thorium dioxide (111)/molybdenum diselenide (0001) stack by r²SCAN+rVV10 with HSE06 band edges → valence band offset ΔE$_{v}$ (positive if lower in MoSe$_{2}$) -1.84 eV, conduction band offset ΔE$_{c}$ (positive if lower in MoSe$_{2}$) 2.79 eV
dysprosium oxide (110)/rhombohedral germanium telluride (11$\bar{2}$0) stack by r²SCAN+rVV10 with HSE06 band edges (remark: 4f levels left out) → valence band offset ΔE$_{v}$ (positive if lower in GeTe) -3.09 eV, conduction band offset ΔE$_{c}$ (positive if lower in GeTe) 1.70 eV
hexagonal boron nitride (0001)/potassium hexachloropalladate(IV) (111) stack by r²SCAN+rVV10 with HSE06 band edges → valence band offset ΔE$_{v}$ (positive if lower in K$_{2}$PdCl$_{6}$) 0.461 eV, conduction band offset ΔE$_{c}$ (positive if lower in K$_{2}$PdCl$_{6}$) 3.84 eV
I-42d CuGaSe2(101) on Fd-3m Si(111), fit 2 by r²SCAN+rVV10 with HSE06 band edges → valence band offset ΔE$_{v}$ (positive if lower in Si) -0.443 eV, conduction band offset ΔE$_{c}$ (positive if lower in Si) -0.195 eV
rubidium germanium iodide (100)/copper indium sulfide (110) stack by r²SCAN+rVV10 with HSE06 band edges → valence band offset ΔE$_{v}$ (positive if lower in CuInS$_{2}$) 1.09 eV, conduction band offset ΔE$_{c}$ (positive if lower in CuInS$_{2}$) 0.257 eV
Ba$_{4}$Ta$_{2}$O$_{9}$(10$\bar{1}$2)/rubidium azide (101) stack by r²SCAN+rVV10 with HSE06 band edges → valence band offset ΔE$_{v}$ (positive if lower in RbN$_{3}$) 0.202 eV, conduction band offset ΔE$_{c}$ (positive if lower in RbN$_{3}$) 0.243 eV
hafnium trisulfide (001)/rubidium tetrafluoroaluminate (100) stack by r²SCAN+rVV10 with HSE06 band edges → valence band offset ΔE$_{v}$ (positive if lower in RbAlF$_{4}$) 3.11 eV, conduction band offset ΔE$_{c}$ (positive if lower in RbAlF$_{4}$) -4.61 eV
Ba$_{2}$ZrS$_{4}$(001)/magnesium pyrovanadate (010) stack by r²SCAN+rVV10 with HSE06 band edges → valence band offset ΔE$_{v}$ (positive if lower in Mg$_{2}$V$_{2}$O$_{7}$) 2.69 eV, conduction band offset ΔE$_{c}$ (positive if lower in Mg$_{2}$V$_{2}$O$_{7}$) -0.170 eV